wurtzite manganese monotelluride, (101̄0)-plane biaxial strain: +2%, cell clamped out of plane
functional: DFT-LDA
remark: not the ground state
density of electronic states g(E) within roughly 0.2 eV on either side of the Fermi level: 0.685 states/eV per atom
average band velocity magnitude at EF: 1.200 10⁵ m/s
spin polarization near the Fermi level: -76.25 %
largest on-site spin moment: 4.221 Bohr magnetons
observed: unstrained MnTe (NiAs type, P63/mmc): ordered moment = 5 μB (for Mn)